Compound, Symmetry, System, Functional, Remark, Result
NiMn₃O₈·4H₂O (001), P1̄, -, "HSE06, as a correction to r2SCAN+rVV10", -, ionisation energy calculated with HSE06 8.86 eV; HSE06 electron affinity of the most stable surface 6.52 eV
double perovskite TaAlCa₂O₆ (001), -, against: SiC, "HSE06, as a correction to r2SCAN", from the mean of two faces 1.8 eV apart; about 2.0 eV more on a face of like energy, ionisation energy calculated with HSE06 6.47 eV; HSE06 electron affinity 0.59 eV
TlIn₃O₈H₅F (010), Pmn2₁, -, "HSE06, as a correction to r2SCAN+rVV10", -, ionisation energy calculated with HSE06 9.08 eV; HSE06 electron affinity of the most stable surface 6.57 eV
AgC₄N₃ (010), Ima2, -, "HSE06, as a correction to r2SCAN+rVV10", -, ionisation energy calculated with HSE06 6.68 eV; HSE06 electron affinity 2.01 eV
Be₂Cs₃AsS₂ (001), C2/m, -, "HSE06, as a correction to r2SCAN+rVV10", -, ionisation energy calculated with HSE06 1.87 eV; HSE06 electron affinity of the most stable surface -0.78 eV
Zn₂SiO₄ (110), I4̄2d, against: CdTe, "HSE06, as a correction to r2SCAN", about 2.1 eV less on a face of like energy, ionisation energy calculated with HSE06 9.76 eV; HSE06 electron affinity 5.04 eV
VScO₄ (001), P1̄, -, "HSE06, as a correction to r2SCAN+rVV10", about 0.3 eV more on a face of like energy, ionisation energy calculated with HSE06 8.17 eV; HSE06 electron affinity of the most stable surface 4.39 eV
KBiB₂O₆ (0001), R3̄, -, "HSE06, as a correction to r2SCAN+rVV10", -, ionisation energy calculated with HSE06 5.50 eV